Simulation summary

formula, space group, functional, lattice constant a [Å], lattice constant b [Å], lattice constant c [Å]
ordered W0.75Mo0.25Te2, "Pmm2, #25", rev-vdW-DF2, 3.536, 14.10, 6.125